Calculated properties

| compound | case | functional | remark | result |
|---|---|---|---|---|
| zincblende GaSb | O on the Sb site (O_Sb), net magnetization 1 μB (q = 0), 0 μB (q = -1), metastable geometry for q = -1 | HISS | one charge is never the lowest (negative U); from an extrapolated curve; such barriers missed their lab check, and real ones can be far lower | classical hole-capture energy barrier from the crossing of the configuration-coordinate curves, initial charge -1 0.08 eV |
| OH/H-terminated Ge(100)-(2×1) (one of each per dimer, all OH on the same side of the dimer row) | C atom (in C11H24HfN3; bonded to 3 H and N; one of 6 alike) of reacted HfCp(NMe2)3 (turned into C11H24HfN3 (with H from the slab, on O)), at a coverage of 0.78/nm² | r2SCAN on r2SCAN+rVV10 geometries | other products may be lower | ground-state q_Bader(C) 0.30 e; Bader charge of C with the core hole (hole charge included) -0.76 e; gain in QTAIM electron population of the adsorbate due to the core hole (exaggerates the charge transfer) 0.11; range of initial-state C 1s core-level shifts among like atoms (max − min) 0.75 eV |
| polar orthorhombic (Pca21) HfO2 with Ti on 12.5% of the cation sites | (111) film at 0% biaxial strain, one quasi-random Hf28Ti4O64 cell, uniform polarization reversal with the polar and spacer layers swapping roles | DFT (PBEsol) | not checked against measurements | polarization switching barrier 57.2 meV per formula unit; ΔE between final and initial polarization states, E_final − E_initial, with dopants kept on their original sites -0.3 meV per formula unit; half the switched polarization along c 54.7 μC/cm² |
| CHC(C)CC adsorbed on Al/Ru-terminated RuAl(110) | - | rev-vdW-DF2 | this method missed its lab check | E_form using CH₄ gas and H₂ gas as references 7.54 eV |